Simulation summary

When BiCoPdO6 [P-31c, no. 163] is calculated with r2SCAN+U, the colour CIELAB (L*) is 56, the colour CIELAB (a*) is 0.00, the colour CIELAB (b*) is -6 and the colour CIELAB (C*) is 6. We ran r²SCAN on Ti3MoCo2 [P4/mmm, no. 123] and found that its colour CIELAB (L*) is 79, its colour CIELAB (a*) is 1, its colour CIELAB (b*) is -1 and its colour CIELAB (C*) is 1.